Simulation summary

According to r2SCAN meta-GGA, Al2PSb (No. 160) (under 2 GPa) has a change in volume of -2.725 %. At the r2SCAN meta-GGA level, AlP (P42/mnm) (-3% uniaxial strain along [001]) shows a lowest optical phonon at the zone centre (negative if imaginary) of 47.89 cm⁻¹, a mean lattice thermal conductivity at 300 K of 51.73 W/(m K), a lattice thermal conductivity across the c axis at 300 K of 45.06 W/(m K), a lattice thermal conductivity along the c axis at 300 K of 65.07 W/(m K) and a mean lattice thermal conductivity at 300 K with a single isotope of each element of 51.73 W/(m K). In experiments on unstrained AlP (F-43m), the thermal conductivity is 0.9 W/(cm K) (300 K). In experiments on unstrained AlP (zincblende, F-43m), the thermal conductivity is 0.9 W/(cm K). According to r2SCAN meta-GGA, Pb3WO6 (No. 12) has an electron effective mass of 0.63 m_e. According to HSE06 hybrid DFT, LaScO4 (No. 8) has a highest zone-centre vibration of the computed cell of 936.8 cm⁻¹. At the r2SCAN+D3(BJ)-ATM level, Ag2InGaSe4 (No. 121) shows a formation energy of -0.5 eV/atom. At the r2SCAN meta-GGA level, BeAg2SnTe4 (No. 121) ([100]–[001] shear strain: +0.75%) shows a density of states within about 0.2 eV of the Fermi level of 0.094 states/eV per atom, an energy relative to the unstrained cell of 0.117 meV/atom and a shear stress of 0.167 GPa. At the HSE06+D3(BJ) level, LuClI2 (No. 11) shows a bulk modulus of 19 GPa. According to PBEsol+SOC, Th2N2Se (No. 164) (+2% axial strain along [1-100] at fixed cross-section) has an energy relative to the unstrained cell of 5.101 meV/atom and a uniaxial stress, positive in tension of 4.085 GPa.